Calculated properties

We ran HSE06 on a neutral Ta vacancy in TaW4MoN6 (space group P3m1) (48-atom cell) and found that its density of states within about 0.4 eV of the Fermi level is 0.464 states/eV per atom.
We ran TASK on a neutral vacancy on the molybdenum sublattice (site 3 of 3) in ZrMo₃S₇Te (space group P3m1, #156) (calculated in a cell of 36 atoms) and found that its density of states within about 0.4 eV of the Fermi level is 0.230 states/eV per atom.
We ran N12 on La₃Ni₂Si₃ (space group Cmcm, #63) and found that its density of states within about 0.4 eV of the Fermi level is 0.741 states/eV per atom.
When a neutral vacancy on the lanthanum sublattice (next to 4 Au and 3 Pt) in La₄Pt₃Au (space group Pmm2, #25) (calculated in a cell of 32 atoms) is calculated with HSEsol, the density of states within about 0.4 eV of the Fermi level is 0.638 states/eV per atom.
We ran HSE06 on V₄AuAlB₂ (space group Amm2, #38) and found that its density of states within about 0.4 eV of the Fermi level is 0.342 states/eV per atom.
When Hf substituting for Nb (next to 1 C and 4 N) in AlNbCN (space group P3m1) (1 in 12) is calculated with rev-vdW-DF2, the density of states within about 0.4 eV of the Fermi level is 0.179 states/eV per atom.
We ran r²SCAN on neutral antisite rhodium on the niobium sublattice in Nb₆MnRh (space group Pm3̄, #200) (calculated in a cell of 32 atoms) (remark: doubtful: the cells may be in different spin or electronic states, so their differences needn't come from the stated change) and found that its density of states within about 0.4 eV of the Fermi level is 0.934 states/eV per atom, its spin polarisation near the Fermi level is -11.52 %, its net spin moment of the cell is 8.755 μB and its largest spin moment on one atom is 3.419 μB.
We ran vdW-DF-cx on the neutral carbon interstitial in NbIr₂Rh (space group P4/mmm, #123) (calculated in a cell of 32 atoms) and found that its density of states within about 0.4 eV of the Fermi level is 0.478 states/eV per atom.
We ran r2SCAN+SOC on substitutional silver on the rhodium site in Sc₃Rh₂In₃ (space group P6̄2m, #189) (1 out of 6) and found that its density of states within about 0.4 eV of the Fermi level is 0.557 states/eV per atom.
We ran r²SCAN on NaTi₁₅Al₈N₈ (space group P3m1, #156) and found that its density of states within about 0.4 eV of the Fermi level is 0.413 states/eV per atom.
We ran r²SCAN on substitutional antimony on the tantalum site (site 1 of 2) in TaIr (space group Pmma, #51) (1 out of 12) and found that its density of states within about 0.4 eV of the Fermi level is 0.690 states/eV per atom.
When Au substituting for Co in TaCoNiSi3 (space group R3m) (1 in 4) is calculated with HSE06 (remark: doubtful: the average over energy may be far from the value at the Fermi level itself, and can even change the other way), the density of states within about 0.4 eV of the Fermi level is 0.195 states/eV per atom.
When a neutral vacancy on the tungsten sublattice (site 2 of 2) in NbW₂S₃Se₃ (space group P3m1, #156) (calculated in a cell of 36 atoms) is calculated with GFN1-xTB (tight binding) (remark: doubtful: it relaxed to a cell whose proportions differ from the given one's by over 8%), the density of states within about 0.4 eV of the Fermi level is 0.587 states/eV per atom.
When neutral antisite platinum on the silver sublattice in PtAgBi₆ (space group R3̄, #148) (calculated in a cell of 32 atoms) is calculated with GGA-PBEsol (remark: doubtful), the density of states within about 0.4 eV of the Fermi level is 0.481 states/eV per atom.
When Ca₂CoCuN₂ (space group Pmmm, #47) is calculated with GGA-PBEsol, the density of states within about 0.4 eV of the Fermi level is 0.433 states/eV per atom and the largest spin moment on one atom is 0.806 μB.
When a neutral vacancy on the titanium sublattice (site 1 of 2) in Ti₆NbMoC₄ (space group R3m, #160) (calculated in a cell of 24 atoms) is calculated with HSE06, the density of states within about 0.4 eV of the Fermi level is 0.441 states/eV per atom.
We ran vdW-DF-C09 on a neutral O vacancy (next to 1 Sn) in Ba4SrSn3O12 (space group Im-3m) (40-atom cell) and found that its density of states within about 0.4 eV of the Fermi level is 0.622 states/eV per atom.
When Pt₂Fe₃Si₂ (space group C2/m, #12) is calculated with AM05, the density of states within about 0.4 eV of the Fermi level is 0.823 states/eV per atom, the spin polarisation near the Fermi level is -50.62 % and the largest spin moment on one atom is 2.264 μB.
We ran HSE06 on substitutional silver on the copper site (next to 3 Au, 5 In and 6 Ni) in Ni₅AuCu₂In₄ (space group P3m1, #156) (1 out of 6) and found that its density of states within about 0.4 eV of the Fermi level is 0.354 states/eV per atom.
We ran MGGAC on substitutional antimony on the silicon site (next to 3 Co and 1 Ni) in Hf₂CoNiSi₂ (space group R3m, #160) (1 out of 8) and found that its density of states within about 0.4 eV of the Fermi level is 0.528 states/eV per atom, its spin polarisation near the Fermi level is -45.80 %, its net spin moment of the cell is 2.93 μB and its largest spin moment on one atom is 1.011 μB.
When In substituting for Al in YZn2Al2 (space group I4/mmm) (25% In) is calculated with r2SCAN+SOC, the density of states within about 0.4 eV of the Fermi level is 0.250 states/eV per atom.
We ran MGGAC on a neutral vacancy on the scandium sublattice in Sc₂HfN₂ (space group R3̄m, #166) (calculated in a cell of 35 atoms) and found that its density of states within about 0.4 eV of the Fermi level is 0.457 states/eV per atom.
We ran HSE06 on substitutional lutetium on the niobium site in Nb₄O₅ (space group P4₂/nmc, #137) (1 out of 16) and found that its density of states within about 0.4 eV of the Fermi level is 0.121 states/eV per atom.
We ran LDA on Ta₄NbGe (space group Amm2, #38) and found that its density of states within about 0.4 eV of the Fermi level is 0.807 states/eV per atom.
We ran WC on Ag substituting for Rh in SrRhAl4Si2 (space group P4/mmm) (25% Ag) and found that its density of states within about 0.4 eV of the Fermi level is 0.271 states/eV per atom.
When a neutral vacancy on the strontium sublattice (next to 3 Ca, 12 Rh and 1 Sr) in Sr₃CaRh₈ (space group Cm, #8) (calculated in a cell of 36 atoms) is calculated with r2SCAN+D3(BJ) (remark: doubtful: the average over energy may be far from the value at the Fermi level itself, and can even change the other way), the density of states within about 0.4 eV of the Fermi level is 1.053 states/eV per atom.
We ran HISS on Ti₄NiC₂ (space group Cmcm, #63) and found that its density of states within about 0.4 eV of the Fermi level is 0.344 states/eV per atom.
We ran r²SCAN on a neutral Pd vacancy in Zr2PdSb3 (space group P-4m2) (24-atom cell) and found that its density of states within about 0.4 eV of the Fermi level is 0.472 states/eV per atom.
When substitutional titanium on the niobium site in NbNi₂ (space group Fd3̄m, #227) (1 out of 8) is calculated with HSE06, the density of states within about 0.4 eV of the Fermi level is 0.686 states/eV per atom and the spin polarisation near the Fermi level is -1.15 %.
When NaCl-type HfC is calculated with GAM, the density of states within about 0.4 eV of the Fermi level is 0.161 states/eV per atom.
When Zr3Co2Cu3 (space group P31m) is calculated with rev-vdW-DF2, the density of states within about 0.4 eV of the Fermi level is 0.816 states/eV per atom.
When KGaTe₂ (space group C2/m, #12) is calculated with OFR2, the density of states within about 0.4 eV of the Fermi level is 0.310 states/eV per atom.